Calculated properties

According to transition-state theory on optB88-vdW//r2SCAN+rVV10, MoO2Cl2 adsorbed on a full inhibitor layer of (dimethylamino)trimethylsilane (bound by SiMe3(NMe2) + H* → SiC3H9* + C2H7N; 3.1 per nm²), less one molecule per cell, on hydroxylated monoclinic HfO2(-111), with 2.3 terminal OH and 2.3 bridging OH per nm² (1.31 nm² cell, gas at 10 Pa) (remark: not checked against measurements; the reference layer relaxed to a lower form; with estimated vibrations) has a log10(equilibrium coverage) of the molecularly adsorbed species at 400 °C, as a fraction of sites and with reactions neglected of -0.8. According to r2SCAN+rVV10, the reaction Ru(EtCp)(NC4H4) → C11H12NRu* + H* (by C-H scission, on the surface's metal atoms; Ru(EtCp)(NC4H4) = (ethylcyclopentadienyl)(pyrrolyl)ruthenium) at a full inhibitor layer of aniline (bound by aniline → C6H6N* + ½ H2; 4.5 per nm²), less one molecule per cell, on bare TiN(100) surface (slab cell with a surface area of 1.78 nm²) has a d(C–H) of the reacting pair at the TS of 1.41 angstrom, a d(H–Ti) of the reacting pair at the TS of 2.59 angstrom and a d(C–Ti) of the reacting pair at the TS of 2.41 angstrom.